{"compound": "V2RuGe", "space_group": "Ama2", "system": "neutral V vacancy, V-rich", "method": "DFT-r2SCAN", "defect formation enthalpy ΔHf [eV]": 1.69}
{"compound": "CdLaCsSe₃", "space_group": "#63", "method": "DFT-HSE06", "calculated direct band gap [eV]": 3.04, "calculated electronic band gap Eg with SOC included [eV]": 2.91}
{"compound": "CoNdSrO₄", "space_group": "#107", "method": "r2SCAN, of the electrons alone, at long wavelengths", "birefringence": 0.137, "refractive index": 2.471}
{"compound": "(012)-oriented NiHo₂Si₃ surface", "space_group": "#69", "system": "spin-restricted", "method": "DFT-r2SCAN", "specific surface energy [J/m^2]": 1.45}
{"compound": "Mo₂Ta₂O₁₁", "space_group": "#166", "method": "r2SCAN+D4", "formation enthalpy [eV/atom]": -2.58}
{"compound": "V₁₅Nb₁₆TeO₈₀", "space_group": "#8", "method": "DFT-r2SCAN", "formation enthalpy [eV/atom]": -2.65}
{"compound": "Ru₄₈Mo₁₆N", "space_group": "#156", "system": "spin-restricted", "method": "DFT-r2SCAN", "V/N [Å³ per atom]": 13.9}
{"compound": "K2ZnO2", "space_group": "Ibam", "method": "r2SCAN+rVV10", "V/N [Å³ per atom]": 16.4}